Within DFT-r2SCAN, the (011) face of Zr3GeC (space group Cmcm, #63) is found to have a surface energy of 1.92 J/m2.
Within DFT-r2SCAN, the (110) surface of K2NdP5O15 (space group Cc) is found to have a surface energy of 0.74 J/m2.